Calculated properties

We ran rev-vdW-DF2 on the band of the O-H stretch of hydrogen-bonded OH bonded to Si (one mode per cell) at the reacting site before the step Zr-O-H* + Hf(NMe2)4 → Zr-O-Hf(NMe2)3* + HNMe2 (earlier: ZrCl4 binds at O-H and loses Cl as HCl, then H2O replaces the grafted group's Cl with OH, releasing HCl (three times)) on α-cristobalite SiO2(101) surface with 4.9 single silanol groups per nm² (1.6 nm² cell) and found that its mean bond distance of the stretching bonds is 0.994 Å.